Computed values

hybrid DFT (HSE06) run on Cu2 Li2 Se1 Si1 Te3 (Cm, no. 8) finished: calculated least direct gap = 0.49 eV
DFT (r2SCAN) run on scandium molybdate (Ia3̄d, no. 230) finished: depth of the self-trapped hole's level = 2.06 eV, hole self-trapping energy = 0.70 eV
r2SCAN+rVV10 run on Pt1 Se2 Tl6 (R3̄, no. 148) finished: bulk modulus = 26 GPa
r2SCAN+rVV10 run on Ag8 B8 Cu1 Gd1 Hg14 Se32 (P4̄, no. 81) finished: calculated band gap = 0.00 eV
DFT (r2SCAN) run on CrSeS (Imma) finished: bulk modulus = 46 GPa
DFT (r2SCAN) run on Fe1 Sn1 Th1 (F4̄3m, no. 216) finished: calculated least direct gap = 0.34 eV
r2SCAN+U run on Ba1 F6 Pb2 (Pnma, no. 62) finished: calculated band gap = 4.90 eV
r2SCAN+rVV10 run on yttrium borate (R3̄c, no. 167) finished: density = 4.16 g/cm³, energy above competing phases = 41 meV/atom, cohesive energy = 7.23 eV/atom
DFT (r2SCAN) run on As1 Ge1 Pt1 (P2₁3, no. 198) finished: density = 10.33 g/cm³, energy above competing phases = 94 meV/atom, cohesive energy = 4.52 eV/atom, states at Fermi level = 0.72 per eV per atom
DFT (r2SCAN) run on C15 ScNi₂ (211), spin polarisation off finished: work function = 3.92 eV
DD-r2SCANH with spin-orbit coupling run on orthorhombic yttrium orthoaluminate finished: calculated band gap = 8.63 eV
DFT (r2SCAN) run on B1 Ge15 Rh16 (021) (Pm, no. 6), slab: large finished: adsorption energy of H2O by r2SCAN = -0.36 eV, adsorption energy of NH3 by r2SCAN = -0.71 eV, adsorption energy of H2O less that of NH3 by r2SCAN = 0.35 eV
r2SCAN with the RPA's correction run on Ga4 Li1 Rh8 Sc3 (Pm3̄m, no. 221), neutral Ga monovacancy finished: energy of a vacancy of Ga with the RPA's correction = 4.50 eV
DFT (r2SCAN) run on Ba4Hf2C2O7 (Pmma) finished: volume = 17.8 Å³ per atom
DFT (r2SCAN) run on Os1 Ru3 Si2 Zr2 (Pn3̄m, no. 224) finished: net magnetic moment = 0.00 μB per atom
DFT (r2SCAN) run on Ga3 La1 O7 Sr1 (221) (Cmm2, no. 35), a different cut finished: surface energy = 1.16 J/m²
r2SCAN with spin-orbit coupling run on Mg27 S4 Se7 Te16 (F4̄3m, no. 216) finished: spin splitting at the valence edge in r2SCAN = 0.000 meV, spin splitting at the conduction edge in r2SCAN = 0.000 meV, linear coefficient of the conduction edge's spin splitting in r2SCAN = 0.00 eV Å, share of Rashba's pattern in the conduction edge's spins in r2SCAN = 0.00 %, valley splitting of the valence edge in r2SCAN = 0.000 meV
DFT (r2SCAN) run on Ag9 S8 Sr3 (R3m, no. 160) finished: density = 5.60 g/cm³, energy above competing phases = 31 meV/atom, cohesive energy = 3.54 eV/atom, states at Fermi level = 0.22 per eV per atom
DFT (r2SCAN) run on O4 V5 (C2/m, no. 12) finished: net magnetic moment = 0.00 μB per atom
DFT (r2SCAN) run on strontium peroxide (I4/mmm, no. 139) finished: electronic permittivity by r2SCAN = 3.10
DFT (r2SCAN) run on F48 Ge1 S7 Sn32 (R3, no. 146) finished: density = 4.84 g/cm³, energy above competing phases = 76 meV/atom, cohesive energy = 3.88 eV/atom
r2SCAN+rVV10 run on Cu1 Ni1 Sr1 (P3̄m1, no. 164) finished: volume = 22.8 Å³ per atom
QSGW run on scandium aluminate perovskite (Pnma, no. 62) finished: least direct gap by QSGW = 9.20 eV
r2SCAN+rVV10 run on Ag1 Ga3 Te5 (P2₁3, no. 198) finished: calculated least direct gap = 1.16 eV